Computed values

* NbAlHfN₃ in P3̄m1, P3̄m1 configuration, 33% heteroatomic pairs: PET-OMAD-S (machine-learned potential) bulk modulus 263 GPa
* VW8 in I4/mmm: SevenNet-0 (machine-learned potential) bulk modulus 301 GPa
* GaCu₂AuHf₄ in R3̄m: HSE bulk modulus 136 GPa
* SrSnZr2O6 in R3: r²SCAN bulk modulus 76 GPa
* ordered In₀.₄Ga₀.₂Al₀.₄N in I4̄m2: PET-OMAD-S (machine-learned potential) bulk modulus 164 GPa
* Ag₃NO₄ in P4̄3m: MACE-MPA-0 (machine-learned potential) bulk modulus 67 GPa
* Sn₇Ir₂Ca in I4/mmm: PET-OMat-S (machine-learned potential) bulk modulus 79 GPa
* TaBiSr₂O₆ in C2/m: GGA-PBEsol bulk modulus 137 GPa
* ScAuO₂ in R3̄m: SevenNet-l3i5+D3(BJ) (machine-learned potential) bulk modulus 138 GPa
* Ru₂MoAl₃ in P4/mmm, lattice fixed to that of Ti₃MoRu₂: SevenNet-0 (machine-learned potential) bulk modulus 129 GPa
* NiMn₄Ta₅ in P4/mmm: GGA-PBEsol bulk modulus 251 GPa
* ZnSiS in P3m1: rev-vdW-DF2 bulk modulus 66 GPa
* ReSTe in F4̄3m: GGA-PBEsol bulk modulus 81 GPa
* SnAg₂SrS₃Se in P2: SevenNet-0 (machine-learned potential) bulk modulus 27 GPa
* Al₂InC in P6₃/mmc: r²SCAN bulk modulus 109 GPa
* Hf2Cu2GaSiAs2 in P-4m2: r²SCAN bulk modulus 131 GPa
* Sn₂RuNiLa in P4/nmm: PET-OMat-S (machine-learned potential) bulk modulus 98 GPa
* Au₆TaSb in P4/mmm: GGA-PBEsol bulk modulus 146 GPa
* CuAu₃ in Pmmn: MACE-MPA-0 (machine-learned potential) bulk modulus 137 GPa
* W4SiC in P4/mcc: PET-MAD-S 1.6 (machine-learned potential) bulk modulus 278 GPa
* W₄C₃ in R3̄m: HSE bulk modulus 336 GPa
* ordered AlAs₀.₈P₀.₂ in I4̄: GGA-PBEsol bulk modulus 75 GPa
* NiAu2 in C2/m: MACE-MPA-0 (machine-learned potential) bulk modulus 144 GPa
* Ir₃Ti₃Ge₂Si in P6̄2m: PET-OMat-S (machine-learned potential) bulk modulus 195 GPa